Mn2SnS4 (Cmmm) by r2SCAN linear response => linear-response magnon bandwidth W 29 meV